Computed values

Within r²SCAN, NaCu2Te2 (sodium copper telluride) (space group No. 164) is found to have a lowest plasma energy ħω_p over all polarisations of 0.84 eV, a second-highest principal plasma energy divided by the highest of 1, an α_sol (flat surface) of 62 %, a visible light transmission (VLT) at 10 nm film thickness of 84 %, a Q_LSP (−ε′/ε″) at 633 nm of 0.00 and a 633 nm reflectivity of 34 %. TaNb2B2 (tantalum niobium boride) (space group No. 127) (wavelength: 633, thickness: 10) was studied in r²SCAN, where its lowest plasma energy ħω_p over all polarisations equals 4.16 eV, its second-highest principal plasma energy divided by the highest equals 0.76, its 633 nm reflectivity equals 53 %, its Q_LSP (−ε′/ε″) at 633 nm equals 0.00, its L* value equals 78 and its a* (redness/greenness) equals -1.